First-principles data

* hexagonal V₄GePN₂ (P-6m2, hexagonal): DFT (r2SCAN) resistivity from phonons at 300 K (in the basal plane) 38.99 μΩ cm, resistivity from phonons at 300 K (along c) 65.44 μΩ cm, electron-phonon coupling constant λ 0.756, electrons' mean free path at 300 K 2.439 nm
* tetragonal TaW₂Ga (P4/mmm, tetragonal): DFT (r2SCAN) resistivity from phonons at 300 K (in the basal plane) 46.36 μΩ cm, resistivity from phonons at 300 K (along c) 19.85 μΩ cm, electron-phonon coupling constant λ 0.543, electrons' mean free path at 300 K 4.156 nm
* Zr3HfCN3 (P4mm): DFT (r2SCAN) resistivity from phonons at 300 K (in the basal plane) 17.25 μΩ cm, resistivity from phonons at 300 K (along c) 21.64 μΩ cm, electron-phonon coupling constant λ 0.720, electrons' mean free path at 300 K 5.151 nm
* tetragonal Ti₂Ag (I4/mmm, tetragonal): DFT (r2SCAN) resistivity from phonons at 300 K (in the basal plane) 26.31 μΩ cm, resistivity from phonons at 300 K (along c) 18.32 μΩ cm, electron-phonon coupling constant λ 0.312, electrons' mean free path at 300 K 7.261 nm
* trigonal Ru₂Ni (P-3m1, trigonal), (0001) plane strained biaxially by +2.4%, remaining dimensions unchanged: DFT (r2SCAN) resistivity from phonons at 300 K (in the basal plane) 20.04 μΩ cm, resistivity from phonons at 300 K (along c) 30.23 μΩ cm, electron-phonon coupling constant λ 0.959, electrons' mean free path at 300 K 2.452 nm
* trigonal MgYNi₂P₂ (P-3m1, trigonal): DFT (r2SCAN) resistivity from phonons at 300 K (in the basal plane) 11.88 μΩ cm, resistivity from phonons at 300 K (along c) 113.9 μΩ cm, electron-phonon coupling constant λ 0.262, electrons' mean free path at 300 K 10.49 nm
* tetragonal CaRhP (I4₁md, tetragonal): DFT (r2SCAN) resistivity from phonons at 300 K (in the basal plane) 63.02 μΩ cm, resistivity from phonons at 300 K (along c) 76.83 μΩ cm, electron-phonon coupling constant λ 0.708, electrons' mean free path at 300 K 4.068 nm
* Al2B (R-3m): DFT-PBEsol resistivity from phonons at 300 K (in the basal plane) 5.048 μΩ cm, resistivity from phonons at 300 K (along c) 7.421 μΩ cm, electron-phonon coupling constant λ 0.521, electrons' mean free path at 300 K 14.06 nm
* tetragonal TaAl (I4₁/amd, tetragonal): DFT-PBEsol resistivity from phonons at 300 K (in the basal plane) 31.67 μΩ cm, resistivity from phonons at 300 K (along c) 15.23 μΩ cm, electron-phonon coupling constant λ 0.495, electrons' mean free path at 300 K 4.994 nm [expt.: TaAl (phase not stated): resistivity 27 μΩ cm]
* tetragonal LaYH₄ (P4/mmm, tetragonal), 1/1 SL: DFT-PBEsol resistivity from phonons at 300 K (in the basal plane) 17.64 μΩ cm, resistivity from phonons at 300 K (along c) 17.75 μΩ cm, electron-phonon coupling constant λ 0.238, electrons' mean free path at 300 K 10.44 nm
* tetragonal Zr₂PdSb₃ (P-4m2, tetragonal): DFT (r2SCAN) resistivity from phonons at 300 K (in the basal plane) 27.82 μΩ cm, resistivity from phonons at 300 K (along c) 249.3 μΩ cm, electron-phonon coupling constant λ 0.518, electrons' mean free path at 300 K 5.509 nm
* hexagonal Zr₆GaZn (P-6m2, hexagonal): DFT (r2SCAN) (remark: doubtful) resistivity from phonons at 300 K (in the basal plane) 117.5 μΩ cm, resistivity from phonons at 300 K (along c) 147.6 μΩ cm, electron-phonon coupling constant λ 0.846, electrons' mean free path at 300 K 1.385 nm
* tetragonal BaPtZnAl₂ (I4mm, tetragonal): DFT (r2SCAN) resistivity from phonons at 300 K (in the basal plane) 34.81 μΩ cm, resistivity from phonons at 300 K (along c) 69.60 μΩ cm, electron-phonon coupling constant λ 1.006, electrons' mean free path at 300 K 3.428 nm
* tetragonal TaRu₂Cu (I-4m2, tetragonal): DFT-PBEsol (remark: doubtful) resistivity from phonons at 300 K (in the basal plane) 86.95 μΩ cm, resistivity from phonons at 300 K (along c) 117.4 μΩ cm, electron-phonon coupling constant λ 1.265, electrons' mean free path at 300 K 1.370 nm
* tetragonal CdAg (I4₁/amd, tetragonal), in the AuAg lattice: DFT (r2SCAN) resistivity from phonons at 300 K (in the basal plane) 3.166 μΩ cm, resistivity from phonons at 300 K (along c) 3.413 μΩ cm, electron-phonon coupling constant λ 0.255, electrons' mean free path at 300 K 27.86 nm [expt.: unstrained CdAg (Pm-3m): resistivity 6.6 μΩ cm (298 K)]
* hexagonal Sc₂GeN (P6₃/mmc, hexagonal): DFT (r2SCAN) resistivity from phonons at 300 K (in the basal plane) 29.04 μΩ cm, resistivity from phonons at 300 K (along c) 159.5 μΩ cm, electron-phonon coupling constant λ 0.513, electrons' mean free path at 300 K 5.822 nm